Calculated properties

Re₃Tl₂Se₆ (space group C2/c) was studied in r²SCAN, where its magnetic moment per atom equals 0.00 μB per atom.
Within r2SCAN+rVV10, CaCsAs (space group P4/nmm) is found to have a magnetic moment per atom of 0.00 μB per atom.
PaSbO₄ (space group C2/c) was studied in r²SCAN, where its magnetic moment per atom equals 0.00 μB per atom.
Within r²SCAN, MAX-phase SnHf₂N is found to have a magnetic moment per atom of 0.00 μB per atom.
Within r²SCAN, akermanite dicalcium magnesium disilicate is found to have a magnetic moment per atom of 0.00 μB per atom.
beryllium imide (space group P4/nmm) was studied in r2SCAN+rVV10, where its magnetic moment per atom equals 0.00 μB per atom.
Within r2SCAN+rVV10, Zr₂InCsO₆ (space group C2/m) is found to have a magnetic moment per atom of 0.00 μB per atom.
ThCs₂Cl₆ (space group Fm-3m) was studied in r2SCAN+rVV10, where its magnetic moment per atom equals 0.00 μB per atom.
Within r2SCAN+rVV10, CdTa₂C (space group P6₃/mmc) is found to have a magnetic moment per atom of 0.00 μB per atom.
LaRhCuSn2 (space group P4/nmm) was studied in r²SCAN, where its magnetic moment per atom equals 0.00 μB per atom.
antiperovskite SnY₃C was studied in r²SCAN, where its magnetic moment per atom equals 0.00 μB per atom.
V2MoO8 (space group Pc) was studied in r2SCAN+rVV10, where its magnetic moment per atom equals 0.00 μB per atom.
RuLa₂I₂ (space group R-3m) was studied in optB86b-vdW, where its magnetic moment per atom equals 0.00 μB per atom.
Within r²SCAN, disodium tungstate (space group Fddd) is found to have a magnetic moment per atom of 0.00 μB per atom.
Sc2Be2I (space group P-6m2) was studied in GGA-PBE, where its magnetic moment per atom equals 0.00 μB per atom.
Within r²SCAN, CoTcZr₂ (space group Fm-3m) is found to have a magnetic moment per atom of 0.00 μB per atom.